Calculations on MgGe2S2Se in #139 with MGGAC yield a threshold energy for strong absorption (10 per micrometer) of 1.271 eV, a R(589 nm) of 46.52 %, a n at 589 nm of 4.439, an extinction coefficient k at 589 nm of 1.903, a n at 193 nm of 1.586 and an extinction coefficient k at 193 nm of 1.632.

With r2SCAN, we obtain for NaCuF2 in #194 a threshold energy for strong absorption (10 per micrometer) of 4.707 eV, a R(589 nm) of 6.421 %, a n at 589 nm of 1.664, an extinction coefficient k at 589 nm of 0.125, a n at 193 nm of 1.707 and an extinction coefficient k at 193 nm of 0.480.